Computed values

Crystal & Case & Method & d_min(O_molecule–Ti_surface) [Å] & Height of the precursor's Ru relative to the undisturbed layer's topmost non-H atom [Å] & q_Bader of the adsorbed molecule [e] \\
\hline
clean TiN (100) facet & RuO4 adsorbed on a full inhibitor layer of CF3COOH (bound by CF3COOH → C2O2F3* + ½ H2; 5.6 per nm²), less one molecule per cell,, A = 1.78 nm² per cell & r²SCAN+rVV10 & 1.78 & -1.5 & -1.12 \\